First-principles data

CaPtAuAl2 [P4/nmm], (100)-oriented surface, film 4.3 angstroms in thickness | r²SCAN+SOC (remark: doubtful: it includes the strain energy of another functional's geometry) | surface energy: 1.07 J/m2
Zn3Al [P4/mmm], (110) surface, 5.9 Å film | MACE-MPA-0 (machine-learned potential) | surface energy: 0.76 J/m2
MgScHfFe [P4mm], (110)-oriented surface, film 8.6 angstroms in thickness | HSE12+SOC (remark: doubtful: it includes the strain energy of another functional's geometry) | surface energy: 1.52 J/m2
NaTaN2 [I-42d], (110)-oriented surface, film 3.8 angstroms in thickness | r²SCAN | surface energy: 1.97 J/m2
Ta8Sn [I4/mmm], (110)-oriented surface, film 13.9 angstroms in thickness | MACE-MPA-0 (machine-learned potential) | surface energy: 2.66 J/m2
MgZn3O4 [Cmcm], (010) surface, 7.8 Å film | SevenNet-l3i5 (machine-learned potential) | surface energy: 2.40 J/m2
MnPdAl2 [P4/mmm], (110) surface, 8.0 Å film | r²SCAN (remark: doubtful: it includes the strain energy of another functional's geometry) | surface energy: 1.54 J/m2
anticotunnite Li2S, (010)-oriented surface, film 5.6 angstroms in thickness | HSE | surface energy: 0.58 J/m2